* zirconium nitride (#194): r²SCAN density 7.12 g/cm³, cohesive energy 7.05 eV/atom, states at Fermi level 0.198 per eV per atom; vs measured: ZrN (B1, Fm-3m): density = 7.369 g/cm³ (calculated from X-ray lattice constant); ZrN (NaCl type, Fm-3m): cohesive energy = 7.48 eV per atom